| formula | symmetry | method | result |
|---|---|---|---|
| AgCdGaTe3 (silver cadmium gallium telluride) | Cm, No. 8 | r2SCAN+rVV10 | hole effective mass along b 0.16 mₑ; mh* (∥ c) 0.87 mₑ; mh* normal to the bc plane 34 mₑ |
| Sr2Mn3O8 (strontium manganese oxide) | C2/m, No. 12 | r2SCAN+U | mh* (4° from a) 2.8 mₑ; hole effective mass along b 2.9 mₑ; valence-band hole effective mass at an angle of 4° to the reciprocal axis c* 12 mₑ |
| KHgF6 (potassium mercury fluoride) | P-1, No. 2 | r²SCAN | effective mass of holes in a direction inclined at 7° to [01−1] 1.6 mₑ; effective mass of holes in a direction inclined at 7° to [011] 13 mₑ |
| RbFeH4 (rubidium iron hydride) | C2/m, No. 12 | r²SCAN | mh* (∥ c) 1.9 mₑ |
| Cs8Bi2Te (cesium bismuth telluride) | Immm, No. 71 | r2SCAN+rVV10 | hole effective mass along b 1.0 mₑ; hole effective mass along [100] 1.3 mₑ; mh* (∥ c) 3.5 mₑ |
| AgF8GeLi2 | Cmmm, No. 65 | r²SCAN | hole effective mass along [100] 1.3 mₑ |
| MgVBr4 | P2/m | r2SCAN+U+rVV10 | hole effective mass along b 7.0 mₑ; mh* (4° from a) 8.3 mₑ; valence-band hole effective mass at an angle of 4° to the reciprocal axis c* 21 mₑ |
| NaGaP (sodium gallium phosphide) | C2/m, No. 12 | r²SCAN | effective mass of holes in a direction inclined at 22° to [10−1] 0.34 mₑ; hole effective mass along b 0.95 mₑ; effective mass of holes in a direction inclined at 4° to [101] 1.6 mₑ |
| Ba3Sr3Sb2As4 | P-62m | r2SCAN+rVV10 | in-plane (ab) hole effective mass 0.97 mₑ; mh* (∥ c) 0.47 mₑ |
| Y2ZrSe5 (yttrium zirconium selenide) | Cmcm, No. 63 | r2SCAN+rVV10 | mh* (∥ c) 0.23 mₑ; hole effective mass along b 1.1 mₑ; hole effective mass along [100] 3.7 mₑ |
| F19O5V6 | P1, No. 1 | r2SCAN+U+rVV10 | effective mass of holes in the [1−10] direction 11 mₑ; effective mass of holes in the [110] direction 16 mₑ |
| rutile-like cobalt dicyanamide | - | r²SCAN | mh* (∥ c) 2.9 mₑ; hole effective mass along [100] 11 mₑ; hole effective mass along b 12 mₑ |